## OsAl2 (I4/mmm, #139)
r2SCAN meta-GGA results
calculated direct gap Eg^dir: 1.46 eV

## Cu2Ga2TeSe3 (C2)
Boltzmann equation in r2SCAN results
wave-like tunneling fraction of the lattice thermal conductivity at room temperature from the Boltzmann transport equation with r2SCAN: 1.52 %
κL anisotropy (max/min) at room temperature from the r²SCAN phonon BTE: 1.18
lowest directional κL at room temperature (r2SCAN, phonon BTE): 6.44 W/(m·K)
⟨Γ/ω⟩ (phonon BTE, r2SCAN, 300 K): 1.71 %
directionally averaged lattice contribution to the thermal conductivity at room temperature (DFT, r2SCAN): 7.01 W/(m·K)

## BaNiO2 (Cmcm, #63)
r2SCAN+U results
density ρ: 6.03 g cm⁻³
energy relative to competing phases: 22 meV per atom

## stannite-type CZGS
Slack's formula on r2SCAN's elastic constants results
lattice thermal conductivity at room temperature from the Slack model: 4.8 W/(m·K)